- Ni<sub>4</sub>B<sub>3</sub>/Cd<sub>2</sub>SeTe(001): r2SCAN with HSE06 band edges (remark: this method failed its lab check) electron injection barrier 0.03 eV, hole injection barrier 1.07 eV
- LaOs<sub>2</sub>/AlN(0001): r2SCAN interfacial energy γ 1.26 J/m²
- CaIn<sub>2</sub>P<sub>2</sub>(0001) on a SrMg<sub>2</sub>As<sub>2</sub>(0001) substrate: r2SCAN+rVV10 with HSE06 band edges valence-band offset (CaIn<sub>2</sub>P<sub>2</sub> minus SrMg<sub>2</sub>As<sub>2</sub>) 0.99 eV, conduction-band offset (CaIn<sub>2</sub>P<sub>2</sub> minus SrMg<sub>2</sub>As<sub>2</sub>) 0.28 eV
- Immm CsS(011) on C2/c Li3TaO4(20-1): r2SCAN+rVV10 work per unit area to separate the interface into two free surfaces 0.35 J/m², minimum distance across the interface d<sub>min</sub> 2.51 Å, potential step due to the interface dipole -1.50 eV
- Fm-3m CsH(100) on I41/a BaAu2O4(112): r2SCAN+rVV10 with HSE06 band edges valence-band offset (CsH minus BaAu<sub>2</sub>O<sub>4</sub>) 0.75 eV, conduction-band offset (CsH minus BaAu<sub>2</sub>O<sub>4</sub>) 0.97 eV
- V3B2 on SiGe(001): r2SCAN with HSE06 band edges (remark: this method failed its lab check) electron injection barrier 0.67 eV, hole injection barrier 0.36 eV
- Cd<sub>0.4375</sub>Zn<sub>0.5625</sub>Se/MgSe heterojunction (substrate: CdS<sub>0.75</sub>Se<sub>0.25</sub>(001)): HSE06 + SOC conduction-band offset (MgSe minus Cd0.4375Zn0.5625Se) 0.901 eV, valence-band offset (Cd0.4375Zn0.5625Se minus MgSe) 0.893 eV, computed bandgap of Cd0.4375Zn0.5625Se 1.737 eV, computed bandgap of MgSe 3.532 eV
- NiSi<sub>2</sub>/In<sub>2</sub>AsP(110): r2SCAN with HSE06 band edges (remark: this method failed a lab check: a barrier's change between two contacts on one III–V crystal; this method failed a lab check: a barrier's change between two nitrides or other such compounds on Si or Ge) electron injection barrier -0.10 eV, hole injection barrier 0.85 eV
- ScSi on AlGaN2(10-10): r2SCAN interfacial energy γ 0.91 J/m²
- crystalline HfTiC<sub>2</sub>–HfO<sub>2</sub> interface, with 4.5 interfacial O atoms per nm²: r2SCAN (remark: a learned potential made the glass) Φ<sub>m</sub>,vac (separated metal slab) 4.811 eV
- Ni(100) with a ferroelectric orthorhombic HfO<sub>2</sub>(100) overlayer: r2SCAN+rVV10 (remark: this method missed its lab check) out-of-plane static dielectric constant of the film 18.5
- CaF<sub>2</sub>(110) on a Sn<sub>2</sub>S<sub>3</sub>(101) substrate: r2SCAN+rVV10 with HSE06 band edges valence-band offset (CaF<sub>2</sub> minus Sn<sub>2</sub>S<sub>3</sub>) -4.33 eV, conduction-band offset (CaF<sub>2</sub> minus Sn<sub>2</sub>S<sub>3</sub>) 3.94 eV
- Cmcm Ca3VN3(100) on P-31m SrSb2O6(10-12): r2SCAN+rVV10 with HSE06 band edges valence-band offset (Ca<sub>3</sub>VN<sub>3</sub> minus SrSb<sub>2</sub>O<sub>6</sub>) 4.33 eV, conduction-band offset (Ca<sub>3</sub>VN<sub>3</sub> minus SrSb<sub>2</sub>O<sub>6</sub>) 1.38 eV
- Rh<sub>2</sub>Sn/diamond(100): r2SCAN interfacial energy γ 4.09 J/m²
- V<sub>3</sub>B<sub>2</sub>(201) with a LaSn<sub>3</sub>(110) overlayer: r2SCAN+rVV10 work per unit area to separate the interface into two free surfaces 2.34 J/m², minimum distance across the interface d<sub>min</sub> 2.32 Å, ΔΦ (LaSn<sub>3</sub> relative to V<sub>3</sub>B<sub>2</sub>) -0.32 eV
- LaBr<sub>3</sub>(10-11) on a V<sub>2</sub>Se<sub>9</sub>(110) substrate: r2SCAN+rVV10 with HSE06 band edges valence-band offset (LaBr<sub>3</sub> minus V<sub>2</sub>Se<sub>9</sub>) -1.57 eV, conduction-band offset (LaBr<sub>3</sub> minus V<sub>2</sub>Se<sub>9</sub>) 1.30 eV
- amorphous Ge0.5Ta0.5O1.93N0.21 on GaN: r2SCAN with hybrid band edges (remark: a learned potential made the glass) valence-band offset ΔE<sub>v</sub> (hole barrier) 0.937 eV
- amorphous La1O0.91N0.39 on SiGe: r2SCAN (remark: a learned potential made the glass; this method failed its lab check) density ρ of the insulating film 5.761 g/cm3, optical dielectric constant of the insulator 4.998
- tetragonal ZrO<sub>2</sub>(101) on a CaIr<sub>2</sub>P<sub>2</sub>(10-10) substrate: r2SCAN+rVV10 with HSE06 band edges valence-band offset (ZrO<sub>2</sub> minus CaIr<sub>2</sub>P<sub>2</sub>) -4.42 eV, conduction-band offset (ZrO<sub>2</sub> minus CaIr<sub>2</sub>P<sub>2</sub>) 0.60 eV
- Ru(0001)/KZnF<sub>3</sub>(110) stack: r2SCAN+rVV10 with HSE06 band edges (remark: this method failed a lab check: a barrier's change between two metals on one substrate) electron injection barrier 2.44 eV, hole injection barrier 3.94 eV
- Cu(111) on YTaO4(−111) (M′-fergusonite structure): r2SCAN+rVV10 with HSE06 band edges electron injection barrier 1.89 eV
- Cu<sub>3</sub>TaSe<sub>4</sub>(100) with a NaInSe<sub>2</sub>(10-14) overlayer: r2SCAN+rVV10 minimum distance across the interface d<sub>min</sub> 2.50 Å
- Be(0001) on CaF2(110) (fluorite structure): r2SCAN+rVV10 separation between the metal and substrate slabs 2.25 Å
- BP(110) with a Pt<sub>5</sub>Se<sub>4</sub>(001) overlayer: r2SCAN+rVV10 (remark: this method failed a lab check: work of separation) work per unit area to separate the interface into two free surfaces 1.49 J/m²
- GaN–BaSiO<sub>3</sub> interface: r2SCAN (remark: a learned potential made the glass) density ρ of the insulating film 3.955 g/cm3, optical dielectric constant of the insulator 2.656
- amorphous SiO<sub>2</sub>/largely crystalline HfO<sub>2</sub> with an oxide layer whose cations are 50% Ca and 50% Pb: r2SCAN with HSE06's opening (remark: a learned potential made the glass) computed electronic band gap of the slab model 4.182 eV
- Sb<sub>2</sub>Te<sub>3</sub>(0001) with a Cd<sub>2</sub>GeAs<sub>4</sub>(100) overlayer: r2SCAN+rVV10 work per unit area to separate the interface into two free surfaces 0.35 J/m², minimum distance across the interface d<sub>min</sub> 2.70 Å, potential step due to the interface dipole 0.50 eV
- Be in place of Ga or In at the interface of TiN(001) on In0.5Ga0.5As(001), 0.72×10¹⁴ per cm²: r2SCAN (remark: the Fermi level reaches a band edge; includes band bending; an idealized interface; this method failed its lab check on Si and Ge) ΔSBH for electrons (doped − undoped) 0.57 eV
- Pt(001)/YPO<sub>4</sub>(100): r2SCAN+rVV10 with HSE06 band edges electron injection barrier 4.56 eV
- ZrGe/CdS(0001): r2SCAN interfacial energy γ -0.01 J/m²
- Re(0001) on SrO-ended SrTiO3(001) (cubic perovskite structure): r2SCAN+rVV10 (remark: the interface didn't stay intact) separation between the metal and substrate slabs 2.48 Å
- PdSi on 4H-SiC(0001): r2SCAN with HSE06 band edges (remark: this method failed its lab check) electron injection barrier 1.64 eV, hole injection barrier 1.50 eV